DFT results

| Crystal | Symmetry | Theory | Result |
|---|---|---|---|
| orthorhombic MgIrIn | Pmmm | r²SCAN | ρλ figure of merit along the worst transport axis 15.9 ×10⁻¹⁶ Ω m² |
| NbRh2Pd | P4/mmm | r²SCAN | ρλ figure of merit along the worst transport axis 10.6 ×10⁻¹⁶ Ω m² |
| hexagonal ordered TaSe₁.₅S₀.₅ | P6̄m2 | r²SCAN+rVV10 | ρλ figure of merit along the worst transport axis 108 ×10⁻¹⁶ Ω m²; spin polarization P of the electric current 14 % |
| hexagonal Ti₅Sb | P6̄2m | r²SCAN | ρλ figure of merit along the worst transport axis 24.8 ×10⁻¹⁶ Ω m²; spin polarization P of the electric current 11 % |
| Ca4Mg3 | R-3 | r²SCAN | ρλ figure of merit along the worst transport axis 17.7 ×10⁻¹⁶ Ω m² |
| tetragonal W₄Mn | I4/m | r²SCAN | ρλ figure of merit along the worst transport axis 14.1 ×10⁻¹⁶ Ω m² |
| orthorhombic Nd₁₁Ni₄In₉ | Cmmm | r²SCAN | ρλ figure of merit along the worst transport axis 60.7 ×10⁻¹⁶ Ω m² |
| LaIrIn | P-62m | r²SCAN | ρλ figure of merit along the worst transport axis 23.6 ×10⁻¹⁶ Ω m² |
| tetragonal MgZn₄Ga₄ | I4/mmm | r²SCAN | ρλ figure of merit along the worst transport axis 7.61 ×10⁻¹⁶ Ω m² |
| monoclinic YPt₈Sb₂ | C2/m | r²SCAN | ρλ figure of merit along the worst transport axis 39.4 ×10⁻¹⁶ Ω m² |
| monoclinic Y₂AlSiC | P2₁/m | r²SCAN | ρλ figure of merit along the worst transport axis 63.6 ×10⁻¹⁶ Ω m² |
| Ni5Sn3 | C2/c | r²SCAN | ρλ figure of merit along the worst transport axis 16.4 ×10⁻¹⁶ Ω m² |
| orthorhombic Ce₂AgS₄ | Fdd2 | r²SCAN | ρλ figure of merit along the worst transport axis 196 ×10⁻¹⁶ Ω m²; spin polarization P of the electric current 78 % |
| tetragonal La₂Au₄InSi₃ | P4̄m2 | r²SCAN | ρλ figure of merit along the worst transport axis 30.5 ×10⁻¹⁶ Ω m² |
| orthorhombic CaAu₆Zn₆ | Immm | r²SCAN | ρλ figure of merit along the worst transport axis 14.8 ×10⁻¹⁶ Ω m² |
| hexagonal Th₆PdSb₂ | P6̄2m | r²SCAN+rVV10 | ρλ figure of merit along the worst transport axis 30.1 ×10⁻¹⁶ Ω m² |